First-principles data

## 1T-hafnium disulfide in #164
AMSET without the carriers' screening of phonons (r²SCAN's bands fitted to HSE06's, with spin-orbit coupling) results
electrical conductivity σ calculated with AMSET for 10¹⁹ cm⁻³ electron doping at 900 K: 9 S/cm